Simulation summary

RhLiS2 (space group P-3m1, trigonal); TASK; effective mass of electrons 0.63 m_e
B19′ TiNi, uniaxial strain ε = -1% along [100]; PET-OMAD-S (machine-learned potential) (remark: without LO-TO splitting); highest optical phonon frequency at Γ 259 cm^-1
Ga2MoNaF6 (space group Fm-3m, cubic); r2SCAN+rVV10; formation energy from the elements -2.24 eV atom⁻¹
GaLuCO (space group R-3m, rhombohedral); SevenNet-l3i5+D3(BJ) (machine-learned potential); C44 80.07 GPa; νH 0.270; longitudinal wave velocity of the polycrystalline aggregate 5.502 km/s; polycrystalline transverse sound velocity 3.089 km/s; θD from elastic constants 437.0 K
TiSi3C4 (space group P3m1, trigonal); GFN1-xTB (tight binding) (remark: without LO-TO splitting); highest optical phonon frequency at Γ 790 cm^-1
SrAu5Zn (space group I-4m2); r²SCAN; average volume per atom 19.6 A^3/atom
CoAuO2 (space group R-3m, rhombohedral); GGA-PBEsol; C44 39.52 GPa; νH 0.354; longitudinal wave velocity of the polycrystalline aggregate 5.294 km/s; polycrystalline transverse sound velocity 2.516 km/s; θD from elastic constants 381.4 K
In2HfY2 (space group Immm, orthorhombic); HSEsol; DOS within ~0.2 eV of EF 0.896 states/eV per atom